Crystal, Space group, Case, Functional, Remark, Defect formation enthalpy ΔH_f [eV]
strontium hexaaluminate, #194, "neutral Al vacancy defect, 12k position, fractional coordinates 0.17, 0.34, 0.11, Al-rich chemical potentials", r2SCAN, -, 11.49
TiFeRuGe, #216, "neutral Ge vacancy defect, under germanium-rich conditions", r2SCAN, ends as Ru on Ge's site beside a vacancy of Ru, 3.16
Mg₇NiO₈, #123, "neutral Ni vacancy defect, under nickel-rich conditions", r2SCAN+U, -, 3.92
Sr₄MnTiO₈, #65, "neutral Sr vacancy defect, Wyckoff 4i, x = 0, y = 0.35, z = 0, strontium-rich growth", r2SCAN+U, -, 9.26
CuGaCl₄, #112, "neutral Cl vacancy defect, under chlorine-rich conditions", r2SCAN, -, 3.06
Ba₂CuO₂Cl, #166, "neutral Ba vacancy defect, under barium-rich conditions", r2SCAN, -, 6.82
La3MgBi5, P63/mcm, "neutral Mg vacancy, Mg-rich", r2SCAN+rVV10, -, 1.64
Mg₃IrO₆, #148, "neutral O vacancy defect, at (0.02, 0.2, 0.4), Wyckoff 18f, μ_O at the O-rich limit", r2SCAN, -, 2.84
strontium zinc oxide, #62, "neutral Zn vacancy defect, under zinc-rich conditions", r2SCAN, -, 5.14
TaPt₃, #59, "neutral Ta vacancy defect, under tantalum-rich conditions", r2SCAN, -, 3.99
Y4IrIn, F-43m, "neutral In vacancy, In-rich", r2SCAN, -, 2.62
Ni3Sn4, C2/m, "neutral Sn vacancy, site 4i at 0.17 0 0.81, Sn-rich", r2SCAN, -, 1.68
Nb₄Cr₂Si₅, #72, "neutral Cr vacancy defect, under chromium-rich conditions", r2SCAN, -, 1.34
tetragonal perovskite strontium stannate, -, "neutral O vacancy defect, O-rich environment, lattice site 8h, frac. coords 0.2 0.7 0", r2SCAN, "Another defect let the crystal relax to a form that is 4 meV per atom lower, so the crystal is unstable at 0 K, and these numbers are for the undistorted form", 4.61
zinc aluminate spinel, -, "neutral Zn vacancy defect, under zinc-rich conditions", r2SCAN, -, 7.34
Bi₂OS₂, #129, "neutral O vacancy defect, under oxygen-rich conditions", r2SCAN+rVV10, -, 3.63
Co₇NiSi₁₆, #225, "neutral Si vacancy defect, at (0.12, 0.12, 0.12), Wyckoff 32f, μ_Si at the Si-rich limit", r2SCAN, -, 2.39
orthorhombic lanthanum disulfide, -, "neutral La vacancy defect, under lanthanum-rich conditions", r2SCAN, -, 8.62
SrIn₂, #194, "neutral In vacancy defect, under indium-rich conditions", r2SCAN, -, 1.81
dolomite-type MgSn(BO₃)₂, -, "neutral B vacancy defect, under boron-rich conditions", r2SCAN, -, 10.31
ThIrAl, #189, "neutral Al vacancy defect, under aluminum-rich conditions", r2SCAN, -, 2.34
Ac3Al2RhO9, P-3m1, "neutral Rh vacancy, Rh-rich", r2SCAN, -, 2.28
luzonite-type In3GaAs4, P-43m, "neutral In vacancy, In-rich", r2SCAN+rVV10, -, 3.64
rhodium diarsenide, #14, "neutral Rh vacancy defect, under rhodium-rich conditions", r2SCAN, -, 4.39